Computed values

Formula  Symmetry  System  Functional  Result
SnGeSi  Pmm2, No. 25  +0.75% [001] uniaxial strain  GFN1-xTB (tight binding)  E(ε) − E(0) 0.275 meV atom⁻¹; uniaxial tensile stress (negative in compression) 0.357 GPa
Pt2Hg2O7  Fd-3m, No. 227  +1% [001] uniaxial strain  PET-OMAD-S (machine-learned potential)  E(ε) − E(0) 0.692 meV atom⁻¹; uniaxial tensile stress (negative in compression) 1.882 GPa
Ag2CO3  P21/m  +3.6% shear strain between [100] and [010]  PBE+D3  E(ε) − E(0) 0.402 meV atom⁻¹; shearing stress 0.271 GPa
Co3Al5  Pm  +2% biaxial strain in the (001) plane, other dimensions held  PET-OMat-S (machine-learned potential)  E(ε) − E(0) 10.10 meV atom⁻¹; average in-plane normal stress (+ tensile, − compressive) 5.883 GPa